## Ge2TiCl8 (C2/m, monoclinic)
r2SCAN+rVV10 results
remark: doubtful
lowest optical phonon at the zone centre (negative if imaginary): -96.35 cm⁻¹

## delafossite PdCoO2 (R-3m), +1.6% biaxial strain in the (10-10) plane
r2SCAN+SOC results
volume: 10.4 Å³ per atom

## Mg2AsP7 (P1), -2% biaxial strain in the (001) plane
PBEsol0+SOC results
calculated smallest direct gap: 1.691 eV
energy relative to the unstrained cell: 6.171 meV/atom
mean in-plane stress, positive in tension: -2.587 GPa

## Ga4NP2As (P-4m2, tetragonal)
CAM-B3LYP results
calculated band gap: 3.70 eV

## Al2GaNAs2 (Cm, monoclinic)
r2SCAN results
volume: 18.8 Å³ per atom

## CaGeIn4O8 (R3m, rhombohedral)
r2SCAN results
remark: doubtful
hole mass (harmonic mean over directions): 2.380 m_e

## Pb3CdSe2STe (Cm, monoclinic)
PET-OMAD-S (machine-learned potential) results
volume: 30.3 Å³ per atom

## Ba2LaS3 (P-3m1)
r2SCAN+SOC results
calculated band gap: 0.00 eV

## Pd3Co (I4/mmm, tetragonal)
LDA results
magnetic moment: 0.73 μB per atom
measured: Pd3Co (phase not stated): saturation moment per atom = 0.84 μB

## SnCa2GeCl8 (P-1, triclinic)
LDA results
remark: doubtful: it includes the strain energy of another functional's geometry
energy of mixing from CaSnCl4 and CaGeCl4 in the C2/m structure: 2.603 meV/atom

## Ag3AsSe4 (P-43m, cubic), -0.8% biaxial strain in the (111) plane
HSE06 results
volume: 26.4 Å³ per atom

## SnHfO (P3m1, trigonal)
MACE-MPA-0 (machine-learned potential) results
remark: doubtful: it relaxed to a cell whose proportions differ from the given one's by over 8%
elastic constant C11: 131.7 GPa
elastic constant C12: 62.98 GPa
elastic constant C13: 42.39 GPa
elastic constant C33: 45.55 GPa
elastic constant C44: 0.72 GPa